Calculated properties

Q: What does r²SCAN+rVV10 give for monoclinic Mg$_{2}$Sn$_{2}$As$_{3}$P (space group C2) (calculated at 600 K)?
A: The median free path (heat carriers) is 94 nm, the median speed (heat carriers) is 2.4 km/s and the median lifetime (heat carriers) is 38 ps.

Q: What does r²SCAN+rVV10 give for orthorhombic barium zinc antimonide (Ba$_{2}$ZnSb$_{2}$) (space group Cmc2$_{1}$) (calculated at 300 K)?
A: The median free path (heat carriers) is 16 nm, the median speed (heat carriers) is 1.6 km/s and the median lifetime (heat carriers) is 8.8 ps.

Q: What does DFT (r2SCAN) give for hcp Co (space group P63/mmc) (at 300 K)?
A: The median free path (heat carriers) is 13 nm, the median speed (heat carriers) is 2.6 km/s and the median lifetime (heat carriers) is 4.6 ps.

Task: estimate the r²SCAN+U result for Mn2CrSbO6 (space group P21/c) (at 300 K).
Answer: median free path (heat carriers) 47 nm, median speed (heat carriers) 3.5 km/s and median lifetime (heat carriers) 12 ps

Q: What does DFT (r2SCAN) give for orthorhombic CuIrSiS$_{4}$ (space group Imma) (calculated at 300 K)?
A: The median free path (heat carriers) is 200 nm, the median speed (heat carriers) is 3.2 km/s and the median lifetime (heat carriers) is 55 ps.

Q: What does r²SCAN+U give for monoclinic barium manganese oxide (BaMn$_{2}$O$_{4}$) (space group P2$_{1}$/m) (calculated at 300 K)?
A: The median free path (heat carriers) is 9.8 nm, the median speed (heat carriers) is 3.1 km/s and the median lifetime (heat carriers) is 3.5 ps.

Task: estimate the DFT (r2SCAN) result for orthorhombic calcium tantalum nitride (Ca$_{3}$TaN$_{3}$) (space group Cmcm) (calculated at 300 K).
Answer: median free path (heat carriers) 33 nm, median speed (heat carriers) 3.1 km/s and median lifetime (heat carriers) 9.9 ps

Q: What does r²SCAN+rVV10 give for monoclinic barium tin phosphide (Ba$_{3}$SnP$_{3}$) (space group P2$_{1}$/c) (calculated at 300 K)?
A: The median free path (heat carriers) is 26 nm, the median speed (heat carriers) is 1.9 km/s and the median lifetime (heat carriers) is 11 ps.

Task: estimate the DFT (r2SCAN) result for triclinic copper magnesium oxide (Cu$_{2}$Mg$_{7}$O$_{9}$) (space group P-1) (calculated at 600 K).
Answer: median free path (heat carriers) 17 nm, median speed (heat carriers) 4.6 km/s and median lifetime (heat carriers) 3.3 ps

Task: estimate the DFT (r2SCAN) result for monoclinic zinc ruthenium oxide (ZnRuO$_{4}$) (space group P2/c) (calculated at 600 K).
Answer: median free path (heat carriers) 6.8 nm, median speed (heat carriers) 2.9 km/s and median lifetime (heat carriers) 2.1 ps

Task: estimate the DFT (r2SCAN) result for tetragonal ErZnAsO (space group P4/nmm) (calculated at 300 K).
Answer: median free path (heat carriers) 17 nm, median speed (heat carriers) 2.2 km/s and median lifetime (heat carriers) 8.3 ps

Task: estimate the r²SCAN+rVV10 result for tetragonal calcium tin telluride (Ca$_{4}$SnTe$_{5}$) (space group I4/mmm) (calculated at 300 K).
Answer: median free path (heat carriers) 17 nm, median speed (heat carriers) 1.8 km/s and median lifetime (heat carriers) 8.4 ps

Q: What does r²SCAN+rVV10 give for trigonal Se (space group P3$_{1}$21) (calculated at 300 K)?
A: The median free path (heat carriers) is 12 nm, the median speed (heat carriers) is 1.8 km/s and the median lifetime (heat carriers) is 6.3 ps.

Task: estimate the r²SCAN+U result for monoclinic manganese gallium molybdenum oxide (MnGa$_{2}$MoO$_{6}$) (space group C2/c) (calculated at 300 K).
Answer: median free path (heat carriers) 84 nm, median speed (heat carriers) 3.2 km/s and median lifetime (heat carriers) 21 ps

Q: What does DFT (r2SCAN) give for topaz (Al$_{2}$SiO$_{4}$F$_{2}$) (calculated at 300 K)?
A: The median free path (heat carriers) is 91 nm, the median speed (heat carriers) is 5.0 km/s and the median lifetime (heat carriers) is 15 ps.

Q: What does DFT (r2SCAN) give for orthorhombic lanthanum gold oxide (LaAuO$_{2}$) (space group Immm) (calculated at 300 K)?
A: The median free path (heat carriers) is 85 nm, the median speed (heat carriers) is 1.9 km/s and the median lifetime (heat carriers) is 36 ps.